DFT results

## MnB in I41/amd, Ti substituting for Mn, 1 in 16
hybrid DFT (HSE06) results
remark: doubtful: it includes the strain energy of another functional's geometry
energy of substitution: -1.24 eV